calcium chloride (CaCl2) (#136) by r2SCAN -> formation energy from the elements -2.72 eV/atom [experiment: CaCl2 (Pnnm): formation enthalpy -795.8 kJ/mol, or -2.749 eV/atom]
AlGe2Sb (#122) by r2SCAN -> formation energy from the elements 0.01 eV/atom
ordered Sc0.5Al0.25Ga0.25N (#12) by PET-OMat-S (machine-learned potential) -> formation energy from the elements -1.25 eV/atom
TiVSeTe3 (#156) by HSE06 (remark: doubtful: it includes the strain energy of another functional's geometry) -> formation energy from the elements -0.68 eV/atom
TiFeCoGa (#216) by LDA -> formation energy from the elements -0.59 eV/atom
AgTlTe (P4/nmm) by rMS-RPBEl (remark: doubtful: it includes the strain energy of another functional's geometry) -> formation energy from the elements -0.21 eV/atom [experiment: AgTlTe (Pnma): formation enthalpy -63.6 kJ/mol (298 K, EMF)]
MgHfAsP (#10) by r2SCAN -> formation energy from the elements -0.99 eV/atom
AlIn2Se2P2 (C2/m) by SCAN (remark: doubtful: it includes the strain energy of another functional's geometry) -> formation energy from the elements -0.25 eV/atom
Ti2ZnN (#166) by PBEsol -> formation energy from the elements -1.14 eV/atom
CsSc2F7 (Cmmm) by SevenNet-0 (machine-learned potential) -> formation energy from the elements -3.72 eV/atom
TiPt3S6Te2 (#156) by r2SCAN+rVV10 (remark: doubtful: it includes the strain energy of another functional's geometry) -> formation energy from the elements -0.29 eV/atom
MoTaAlC (P63mc) by r2SCAN -> formation energy from the elements -0.40 eV/atom
Ca4TaNbN6 (C2) by r2SCAN -> formation energy from the elements -1.41 eV/atom
ZrTi2Pd3Si3 (#156) by SCAN+rVV10 -> formation energy from the elements -0.81 eV/atom
Fr2AsP2 (#69) by r2SCAN -> formation energy from the elements -0.54 eV/atom
BaSbAs (#38) by r2SCAN+SOC -> formation energy from the elements -0.95 eV/atom
ordered GeS0.2Se0.2Te0.6 (#160) by r2SCAN -> formation energy from the elements -0.02 eV/atom
SiSe2O6 (P21/c) by optPBE-vdW -> formation energy from the elements -1.47 eV/atom
Ca7Be (#187) by mBEEF (remark: doubtful: it includes the strain energy of another functional's geometry) -> formation energy from the elements 0.30 eV/atom
Sr3BAsO3 (P63/mmc) by r2SCAN -> formation energy from the elements -2.61 eV/atom
ordered In0.25Ga0.75As0.5Sb0.25P0.25 (#6) by r2SCAN -> formation energy from the elements -0.33 eV/atom
ordered Hf0.5Ti0.5Te2 (#10) by HSE06+D3(BJ) -> formation energy from the elements -0.90 eV/atom
Mn2SnSe4 (P2/m) by AM05 (remark: doubtful: it includes the strain energy of another functional's geometry) -> formation energy from the elements -0.31 eV/atom
ordered La5Mg0.5Cd0.5 (#139) by MACE-MPA-0 (machine-learned potential) -> formation energy from the elements -0.07 eV/atom